First-principles data

formula & space group & theory & magnetic moment per atom [μ_B/atom] \\
\hline
LiFeO2 & Pnma & r2SCAN+U & 0.00 \\
MgMn$_4$Co$_2$Ni$_3$ & Pm & DFT-r2SCAN & 1.81 \\
SnS$_8$ & I$\bar{4}$ & DFT-PBE & 0.00 \\
NaAgBr2 & P4/mmm & DFT-r2SCAN & 0.00 \\
Co$_7$O$_8$ & I$\bar{4}$m2 & r2SCAN+U & 0.00 \\
Na2Bi2V3F17 & P-1 & r2SCAN+rVV10 & 0.00 \\
NiVSe & Pnma & DFT-PBE & 0.00 \\
Pb$_2$ZnF$_6$ & C2/c & DFT-HSE06 & 0.00 \\
Sr$_2$FeRhO$_6$ & R$\bar{3}$m & DFT-r2SCAN & 0.50 \\
NbBrF$_8$ & C2 & r2SCAN+rVV10 & 0.00 \\
ZnPt(CN)$_2$ & I4/mmm & DFT-r2SCAN & 0.00 \\
TlAs4O6I & P6/mmm & r2SCAN+rVV10 & 0.00 \\
Fe$_2$Ga & I4/mcm & DFT-PBE & 1.57 \\
MoSCl & F$\bar{4}$3m & DFT-PBE & 0.00 \\
MnMoI$_6$ & R3 & r2SCAN+U+rVV10 & 0.88 \\
PbSnMo2S6 & Pc & DFT-r2SCAN & 0.00 \\
Te$_2$S & C2 & r2SCAN+rVV10 & 0.00 \\
Lu4In2O9 & Pmm2 & DFT-HSE06 & 0.00 \\
TlHgCl3 & Pnma & r2SCANh & 0.00 \\
IrGe$_3$BAs$_4$ & P1 & DFT-r2SCAN & 0.00 \\
BeSiO$_3$ & Cc & DFT-r2SCAN & 0.00 \\
Mn$_2$MoGa & I4/mmm & DFT-r2SCAN & 0.00 \\
Eu$_2$Pd$_6$Cu & Fm$\bar{3}$m & DFT-r2SCAN & 0.00 \\
NaMn$_2$AsTe & P4mm & r2SCAN+rVV10 & 0.00 \\